Simulation summary

| Formula | Symmetry | System | Functional | Remark | Result |
|---|---|---|---|---|---|
| InAl3P4 | #215 | lithium-for-aluminum substitution (Li_Al), an ordered alloy | r2SCAN | - | Bader charge of the Li atom (defect charge +4) 0.87 e; Bader charge of the Li atom (defect charge 0) 0.86 e; Bader charge of the Li atom (defect charge -2) 0.85 e |
| Re_4 supported on hydroxylated α-Al2O3 (0001) with 15.3 bridging OH/nm² | - | lowest flat-lying form | r²SCAN+rVV10 | the flat form isn't level | shortest Re-Re distance within the cluster 2.26 Å; shortest distance to a surface O atom 2.23 Å; net Bader charge on the cluster 0.11 e; net Hirshfeld spin moment on the cluster 2.0 μB; adhesion energy against the free cluster frozen in this shape (positive if bound) 2.89 eV |
| [Mo(C2H4NO2)(H2O)4]2+ (solvent: water) | - | octahedral, quartet, ligand bound by 1 amine N and 1 carboxyl O; ligand, in any protonation state: glycinate | B3LYP-D4/C-PCM with no outer waters | - | bond length from Mo to the ligand's carboxyl O 2.052 Å; bond length from Mo to the ligand's amine N 2.182 Å; shortest bond length from Mo to water 2.146 Å; longest bond length from Mo to water 2.179 Å |
| reaction Ru(PhEt)(chd)* → Ru(cyclo[C(CH2CH2)CHCHCHCHCH])(chd)* + H* on Ru(10-15) precovered with 5.9 NH per nm² | - | 1.69 nm² cell, PhEt: ethylbenzene, chd: 1,3-cyclohexadiene | rev-vdW-DF2 | this method missed its lab check on clean surfaces' barriers; the layer rearranges into a higher form than its reference, and a lower one may exist; the search may have missed a lower arrangement of the layer | energy of the transition state relative to the gas-phase reactant -2.01 eV; energy of the transition state less that on the clean surface, both relative to the gas 3.02 eV |
| SiO2 on Si(111) | - | O atom (bonded to 2 Si at 1.62 to 1.64 Å with an angle of 153°; 1.9 Å from the defect's centre; 1.0 Å into the amorphous SiO2 from the interface) at a Si vacancy (charge -1; spin moment 1 μB; 0.9 Å into the Si from the interface) in a stack | r²SCAN ΔSCF on HSE06 geometries | atoms' shifts narrowly missed their lab check; one small model of the interface; the mean of any spin-split line; the carrier is trapped on other atoms nearby | core-level O 1s binding-energy shift (relative to the same atom without the defect) -0.24 eV |
| Ge dangling bond back-bonded to two Ge and one O near the Al2O3/Ge(001) interface | - | 0.3 Å into the Ge from interface 2, the lower (001) face of Ge against Al2O3, total charge 0, reaction: Ge-H → bare Ge + H on a nearby anion | HISS | one path at one site in one model; not checked against measurements | forward barrier 0.56 eV |
| monoclinic ZrO2 | #14 | complex of a scandium-for-zirconium substitution and a lanthanum-for-zirconium substitution (Sc_Zr–La_Zr), charge -1, spin 1/2, about C1 symmetry, nucleus: Zr with 7 O at 2.06 to 2.23 Å, 3.11 Å from the atom with the most spin | DD-PBE0 on HSE06 geometries | this charge is never the stable one | quadrupole coupling eQVzz/h of ⁹¹Zr -19.5 MHz; net spin on the atom (in its Voronoi cell) -0.005 electrons |
| substitutional chlorine impurity (Cl_O) in an amorphous oxide of Ga and Zn in the atomic ratio 2:1 | - | at an O site originally bonded to Ga at 1.84 Å, Ga at 1.86 Å, Ga at 1.87 Å | HSE06 (relaxed in HSE06) | a learned potential made the glass; not checked against measurements; one site in one model | Fermi level, counted upwards from the conduction band minimum, at which the ion takes two electrons and parts into a neutral O vacancy and a distant ion (charge +1) -0.62 eV |
| NbSi2 | P6222 | free-standing 1.08 nm diameter [2-1-10] nanowire, 30 atoms per repeat, as Nb10Si20 | PBEsol on rescaled r²SCAN geometries | partly reconstructed from the ideal cut; functionals differ widely on its moments; its moments gain little, and may vanish with more k-points | largest atomic magnetic moment 0.00 μB |
| rhombohedral LaAlO3 | - | interstitial iron (Fe_i) | r²SCAN with HSE06 band edges | a lower state may be missing | highest stable charge 3 e; lowest stable charge 0.00 e |
| 4H-SiC | #186 | complex of interstitial fluorine and a vanadium-for-silicon substitution, 4H polytype, charge -2, spin 1, on the hexagonal site of Si, about Cs symmetry, nucleus: Si with 4 C at 1.82 to 1.90 Å, 3.11 Å from the atom with the most spin, mean of 2 alike | r²SCAN on HSE06 geometries | - | net spin on the atom (in its Voronoi cell) 0.007 electrons |
| Hf-site Al near the a-HfO2/a-InGaZn4O7 interface | - | 1.0 Å into the amorphous HfO2 from interface 1, at a site bonded to 5 O | r2SCAN | one site in one model; the glass itself may hold the carrier; involves a charge at which the stack's own anions bond to each other; not converged with the cell's size; the same calculation in HSE06 missed its lab check | transition level above valence band of amorphous InGaZn4O7 (+1/-1) 0.43 eV |